Computed values

PBEsol (partly with r2SCAN force constants) + T-matrix and Boltzmann transport run on 4H-SiC, Ge(C), 4H polytype, hexagonal (h) C site, neutral, 1e20 defects/cm³, averaged over directions (remark: the same calculation in r2SCAN missed its lab check) finished: lattice thermal conductivity (T = 300 K, boundary mean free path Λb = 20 nm) = 24.1 W m-1 K-1, lattice thermal conductivity (T = 300 K, boundary mean free path Λb = 100 nm) = 49.8 W m-1 K-1, lattice thermal conductivity (T = 300 K, boundary mean free path Λb = 1000 nm) = 84.7 W m-1 K-1